{"formula": "GaN(0001)–HfO2 interface structure", "case": "N atom (bonded to 3 Ga at 1.95 to 1.97 Å and 1 Hf at 2.29 Å; 0.9 Å into the GaN from the interface at the N face (000-1) of GaN) in a stack", "xc": "r2SCAN ΔSCF on HSE06 geometries", "remark": "atoms' shifts narrowly missed their lab check; one small model of the interface", "N 1s binding energy shift relative to the average inside the GaN layer [eV]": -0.35}
{"formula": "CH2NH2 adsorbed on Mo(321)", "xc": "r2SCAN+rVV10//rev-vdW-DF2", "remark": "the same calculation in rev-vdW-DF2 missed its lab check", "formation energy (gas-phase references: CH4, NH3, H2) [eV]": -0.31}
{"formula": "Al", "sg": "No. 225", "case": "ruthenium on an aluminum site at a coherent twin boundary (CTB) on (111)", "xc": "PBEsol on rescaled r2SCAN geometries (VASP)", "remark": "not checked against measurements; the reference site may not be converged", "E_seg at the site nearest the fault plane, negative for binding [eV]": 0.021, "minimum segregation energy among sites near the fault, negative if attractive [eV]": -0.014}
{"formula": "amorphous In-Ga-Zn oxide (In:Ga:Zn = 3:1:2)", "case": "In atom (bonded to 5 O at 2.10 to 2.13 Å), defect-free, quenched sample 4", "xc": "r2SCAN meta-GGA", "remark": "such values missed their lab check, which had only other elements; a learned potential made the glass", "¹¹⁵In quadrupolar coupling constant C_Q [MHz]": 311, "quadrupolar asymmetry parameter ηQ": 0.12}